First-principles data

Compound	System	Functional	Remark	Result
bare InAs(110) surface	band of the antisymmetric C-H stretch of CH3 bonded to N (2 modes per cell) at the reacting site after the step SiMe3(NMe2) → SiMe3* + NMe2*, cell covering 1.6 square nanometres	DFT (PBEsol)	the product may have lower forms	harmonic wavenumber (intensity-weighted mean) 2967 cm-1
amorphous oxide of Ga and Zn in the atomic ratio 2:1	Zn atom (bonded to 4 O; 3.25 Å from the defect) at interstitial H (charge -1; as a hydroxyl; nearest metals Zn at 2.4 Å, Ga at 2.4 Å, Ga at 2.4 Å, Zn at 2.5 Å and Ga at 2.6 Å)	r2SCAN meta-GGA	such values missed their lab check; a learned potential made the glass; metals trap two of the electrons; includes a lasting rearrangement of the glass	quadrupole coupling C_Q of ⁶⁷Zn -27.0 MHz; field-gradient asymmetry η 0.50